Q: What does r2SCAN give for Hf3CN2 (P-3m1)?
A: The colour CIELAB (L*) is 85, the colour CIELAB (a*) is 1, the colour CIELAB (b*) is 58 and the colour CIELAB (C*) is 58.

Q: What does r2SCAN+rVV10 give for C6H8Na2O11S2 (P-1)?
A: The distance to the next valence band is 0.52 eV.

Task: estimate the r2SCAN result for Ba2NdAlO5 (P21).
Answer: mean Bader basin volume (Ba) 24.3 Å³, mean Bader basin volume (Nd) 16.6 Å³, mean Bader basin volume (Al) 3.6 Å³ and mean Bader basin volume (O) 16.4 Å³

Task: estimate the r2SCAN result for NiAu3Zn (Cmcm).
Answer: electrons per atom (filled shells, Ni 3d) 9.0, band centre from the Fermi level (filled shells, Ni 3d) -1.10 eV, electrons per atom (filled shells, Au 5d) 9.8, band centre from the Fermi level (filled shells, Au 5d) -4.78 eV, electrons per atom (filled shells, Zn 3d) 10 and band centre from the Fermi level (filled shells, Zn 3d) -7.75 eV

Task: estimate the r2SCAN result for Zr2FeAl3 (R-3m).
Answer: shear modulus 85.8 GPa, Young's modulus 209 GPa, Poisson ratio 0.22, density 5.20 g/cm³, hydrostatic bulk modulus 122 GPa and universal anisotropy index 0.01

Q: What does r2SCAN give for Zr6PdBi2 (P-62m)?
A: The mean Bader charge (Zr) is 0.96 e, the mean Bader charge (Pd) is -2.35 e and the mean Bader charge (Bi) is -1.70 e.

Task: estimate the r2SCAN result for Sr2Ag7In (P-4m2).
Answer: interband ε2 (3 eV) 2.9 and interband ε2 (5 eV) 3.4

Task: estimate the r2SCAN result for ScHfN2 (P4/mmm).
Answer: colour CIELAB (L*) 90, colour CIELAB (a*) -10, colour CIELAB (b*) 96 and colour CIELAB (C*) 96